Simulation summary

crystal  symmetry  case  theory  remark  result
GaN  P63mc  Mg on Ga's site at the prismatic stacking fault on (11-20), with a shift of 1/2[1-101], charge -1  r²SCAN  -  magnesium Bader net charge at the nearest site to the fault plane 1.70 e; d$_{NN}$(Mg), site closest to fault plane 2.002 Å; Q$_{Bader}$(Mg), far from the fault 1.70 e; nearest-neighbor distance of Mg far from the fault 2.035 Å
magnesia  No. 225  -  r²SCAN  -  Bader charge of Mg (on the site beside 6 O) 1.67 e; Bader charge of O (on the site beside 6 Mg) -1.67 e
lone magnesium adatom on suspended monolayer 1H-MoSe$_{2}$ with a molybdenum monovacancy  -  at its adsorption site  r2SCAN+rVV10  -  Bader partial charge of magnesium 1.67 e; local magnetic moment on the Mg atom from Hirshfeld partitioning 0.04 μB; N↑ − N↓ 2 μB; minimum Mg–Se distance 2.62 Å
Mg_W in a-W$_{2}$N  -  mean across local environments, one per site  r²SCAN  a learned potential made the glass  Bader partial charge of magnesium 1.58 e; atoms-in-molecules (AIM) volume of Mg 5.0 Å³; Mg magmom 0.0 μB; shortest Mg–X distance (X = any atom) 2.42 Å
one Mg adatom on free-standing monolayer h-BN with a tetravacancy (one N and its three neighbours removed) whose 6 rim atoms each hold one H  -  at its adsorption site  r2SCAN+rVV10  -  Bader partial charge of magnesium 0.08 e; local magnetic moment on the Mg atom from Hirshfeld partitioning 0.00 μB; N↑ − N↓ 0 μB; minimum Mg–B distance 3.62 Å
Mg adatom on free-standing monovacancy graphene (one C atom missing)  -  at its adsorption site  r2SCAN+rVV10  -  Bader partial charge of magnesium 1.40 e; local magnetic moment on the Mg atom from Hirshfeld partitioning 0.02 μB; N↑ − N↓ 2 μB; minimum Mg–C distance 2.11 Å
excess Mg atom dissolved in P-doped SiO2 glass with P:Si of 1:8  -  q = 0, mean over supercells  r²SCAN  the glass is a bond-switching model  Bader charge of Mg in the initial-state minimum before the hop 1.78 e; M$_{tot}$ (initial state of migration) 0 μB; nearest-neighbour distance of Mg in the initial state of migration 1.89 Å; elastic strain energy of the glass network at the start of migration 7.76 eV
iridium  No. 225  Mg_Ir at the unstable stacking fault along the 1/6[11-2] slip path on (111)  r²SCAN  -  magnesium Bader net charge at the nearest site to the fault plane 1.64 e; d$_{NN}$(Mg), site closest to fault plane 2.686 Å; Q$_{Bader}$(Mg), far from the fault 1.64 e; nearest-neighbor distance of Mg far from the fault 2.721 Å; defect relaxation volume away from the fault, in the bulk-like region 0.6 Å³
α-quartz silicon dioxide  -  magnesium–phosphorus complex (MgSi–PSi), charge -1, atom: Mg with 4 O at 1.86 to 1.97 Å, part of the defect  r²SCAN  -  ground-state q$_{Bader}$(Mg) 1.67 e
IGZO  No. 10  magnesium–vacancy complex (MgZn–VZn), Ga and Zn ordered in rows, charge -2, atom: Mg with 5 O at 1.96 to 2.08 Å, part of the defect  r²SCAN  -  ground-state q$_{Bader}$(Mg) 1.68 e
Mg_i in amorphous TaN  -  largest-void insertion with ionic relaxation, mean of the per-site values  r²SCAN  a learned potential made the glass  net atomic charge of Mg at its resting site from Bader analysis 1.68 e; Mg Bader volume at the local minimum 5.0 Å³; local moment on the Mg atom at its resting site 0.0 μB; separation of the magnesium atom from its closest neighbor in the relaxed state 2.09 Å
extra Mg atom in OSG (SiCOH) with a methyl group on every Si  -  for q = +1, averaged over cells with only the lowest-energy site of each counted  r²SCAN  the glass is a bond-switching model  Bader partial charge of magnesium 1.09 e; N↑ − N↓ 1 μB
copper  No. 225  Mg_Cu at the unstable stacking fault along the 1/2[1-10] slip path on (110)  r²SCAN  -  magnesium Bader net charge at the nearest site to the fault plane 1.58 e; d$_{NN}$(Mg), site closest to fault plane 2.41 Å; Q$_{Bader}$(Mg), far from the fault 1.59 e; nearest-neighbor distance of Mg far from the fault 2.58 Å; defect relaxation volume away from the fault, in the bulk-like region 5.3 Å³
bare NiAl(110)  -  Mg atom (bonded to 5 C, and to 2 Ni and Al of the surface) of intact adsorbed MgCp2, coverage 1.08 per nm²  r2SCAN on r2SCAN+rVV10 geometries  partly dissociated, with a bond stretched by over 18%  Bader atomic charge q(Mg) in the electronic ground state 1.58 e; atoms-in-molecules (AIM) charge on Mg with the core vacancy present and its charge counted 1.27 e; Bader electrons gained by the adsorbate upon core-hole creation (overestimates the charge transfer) 1.22
interstitial Mg impurity in carbon-doped silicon oxide (SiCOH) with 2 CH3 per 3 Si  -  for q = +1, averaged over cells with only the lowest-energy site of each counted  r²SCAN  the glass is a bond-switching model  Bader partial charge of magnesium 1.11 e; N↑ − N↓ 1 μB
single magnesium adatom on suspended monolayer NbS$_{2}$ (1H polytype) without defects  -  at its adsorption site  rev-vdW-DF2  -  Bader partial charge of magnesium 1.60 e; local magnetic moment on the Mg atom from Hirshfeld partitioning 0.00 μB; N↑ − N↓ 0 μB; minimum Mg–S distance 2.35 Å
InSb  F-43m  Mg on In's site at the intrinsic stacking fault on (111), charge -1  r2SCAN (VASP)  -  magnesium Bader net charge at the nearest site to the fault plane 1.5 e; d$_{min}$(Mg–Sb) at the site closest to the fault plane 2.802 Å; distance of the Mg atom from its nominal position when occupying the site nearest the fault plane 0.01 Å; Q$_{Bader}$(Mg), far from the fault 1.5 e; shortest Mg–Sb bond length far from the fault 2.797 Å; off-center displacement of Mg far from the fault 0.01 Å
Mg/GaS monolayer with one upper-face S monovacancy (one Mg atom, no substrate)  -  relaxed adsorption configuration, approached from below  r2SCAN+rVV10  -  Bader partial charge of magnesium 1.02 e; local magnetic moment on the Mg atom from Hirshfeld partitioning 0.72 μB; N↑ − N↓ 2 μB; minimum Mg–S distance 2.63 Å
titanium trialuminide  No. 139  vacancy-mediated magnesium diffusion, replacing aluminum, with an aluminum-site vacancy as its partner  r²SCAN  -  net atomic charge of Mg from Bader analysis, lowest-energy state 1.51 e; Mg magnetic moment in the lowest-energy configuration 0.0 μB; ΔV$_{rel}$ (ground state) 2.7 Å³; closest Mg-Al contact in the lowest-energy structure 2.79 Å; closest Mg-Ti contact in the lowest-energy structure 2.81 Å
Mg on Ta's site in amorphous Ta36Si14N50  -  mean over sites  r²SCAN  a learned potential made the glass  Bader partial charge of magnesium 1.69 e; atoms-in-molecules (AIM) volume of Mg 4.7 Å³; Mg magmom 0.0 μB; shortest Mg–X distance (X = any atom) 2.06 Å
ruthenium aluminide  No. 221  vacancy-mediated magnesium diffusion, replacing ruthenium, with a ruthenium-site vacancy as its partner  r²SCAN  -  Bader charge on Mg at the saddle point 1.57 e; μ(Mg) at the transition state 0.0 μB; relaxation volume ΔV$_{rel}$ at the transition state 8.1 Å³; shortest Mg–Al separation in the transition-state geometry 2.71 Å; shortest Mg–Ru separation in the transition-state geometry 2.86 Å
aluminum nitride  No. 186  Mg_Al at the inversion domain boundary with the IDB* structure on the (10-10) plane, in the q = -1 charge state  r²SCAN  -  magnesium Bader net charge at the nearest site to the fault plane 1.69 e; d$_{NN}$(Mg), site closest to fault plane 1.996 Å; Q$_{Bader}$(Mg), far from the fault 1.69 e; nearest-neighbor distance of Mg far from the fault 2.018 Å
RhAl  Pm-3m  Mg on Al's site at the antiphase boundary on (110), with a shift of 1/2[1-11], after sliding sideways from the ideal structure  r²SCAN  -  magnesium Bader net charge at the nearest site to the fault plane 1.60 e; d$_{NN}$(Mg), site closest to fault plane 2.627 Å; Q$_{Bader}$(Mg), far from the fault 1.62 e; nearest-neighbor distance of Mg far from the fault 2.623 Å; defect relaxation volume away from the fault, in the bulk-like region 1.7 Å³
TiSi2  Fddd  Mg migration by the vacancy mechanism, on Si's site, paired with a vacancy of Si, axes a < b < c  r²SCAN  -  net atomic charge of Mg from Bader analysis, lowest-energy state 1.53 e; Mg magnetic moment in the lowest-energy configuration 0.0 μB; ΔV$_{rel}$ (ground state) 6.9 Å³; closest Mg-Ti contact in the lowest-energy structure 2.65 Å; closest Mg-Si contact in the lowest-energy structure 2.68 Å
MgAl2O4  Fd-3m  spinel structure  r²SCAN  -  Bader charge of Mg (on the site beside 4 O) 1.66 e; Bader charge of O (on the site beside 3 Al and 1 Mg) -1.67 e; Bader charge of Al (on the site beside 6 O) 2.51 e